{"formula": "rock-salt ZrN", "xc": "r2SCAN meta-GGA", "density of states within about 0.2 eV of the Fermi energy [states/eV per atom]": 0.323, "⟨vF⟩ [10⁵ m/s]": 10.50}
{"formula": "TiSi2", "case": "(001) film, about 8 Å thick", "xc": "SCAN", "density of states within about 0.2 eV of the Fermi energy [states/eV per atom]": 0.694}
{"formula": "RuAl", "case": "(110) film, about 12 Å thick, with Zr for the outermost Al", "xc": "DFT-LDA", "density of states within about 0.2 eV of the Fermi energy [states/eV per atom]": 0.769}
{"formula": "BaFe2S3", "sg": "Cmcm", "case": "(110)-oriented surface, film thickness 13.5 Å", "xc": "r2SCAN meta-GGA", "remark": "doubtful", "density of states within about 0.2 eV of the Fermi energy [states/eV per atom]": 0.476}
{"formula": "Pb3CSe", "sg": "P3m1", "case": "freestanding sheet, 2 monolayers", "xc": "rVV10", "density of states within about 0.2 eV of the Fermi energy [states/eV per atom]": 0.418}
{"formula": "FeB-type ZrSi", "case": "(100)-oriented surface, film thickness 6.9 Å", "xc": "DFT (PBEsol)", "density of states within about 0.2 eV of the Fermi energy [states/eV per atom]": 0.555}
{"formula": "VCo2Si", "sg": "Fm-3m", "case": "(110)-oriented surface, film thickness 8.0 Å", "xc": "PW91", "density of states within about 0.2 eV of the Fermi energy [states/eV per atom]": 0.847, "near-EF spin polarization [%]": 35.59, "max. atomic spin moment ms [μB]": 0.867}
{"formula": "PbGeSi4", "sg": "P3m1", "case": "(11-20) surface, 6.1 Å film", "xc": "DFT (PBE)", "density of states within about 0.2 eV of the Fermi energy [states/eV per atom]": 0.298}
{"formula": "Ti4SiPd", "sg": "P-6m2", "case": "(11-20)-oriented surface, film thickness 9.0 Å", "xc": "PW91", "density of states within about 0.2 eV of the Fermi energy [states/eV per atom]": 1.505}
{"formula": "TaNbWC3", "sg": "I4mm", "case": "(110)-oriented surface, film thickness 4.4 Å", "xc": "DFT-LDA", "density of states within about 0.2 eV of the Fermi energy [states/eV per atom]": 0.419}
{"formula": "epsilon-Ag3Sn", "sg": "Pmmn", "case": "(100)-oriented surface, film thickness 7.1 Å", "xc": "r2SCAN meta-GGA", "remark": "doubtful: the k-mesh, or the interpolation on it, may be too coarse", "density of states within about 0.2 eV of the Fermi energy [states/eV per atom]": 0.284}
{"formula": "TaNbC2", "sg": "C2/m", "case": "(010)-oriented surface, film thickness 14.2 Å", "xc": "DFT (PBE)", "density of states within about 0.2 eV of the Fermi energy [states/eV per atom]": 0.424}